Simulation summary

HSE03 run on hexagonal ZrO finished: lowest zone-centre optic mode frequency (negative when imaginary) = 194.4 cm^-1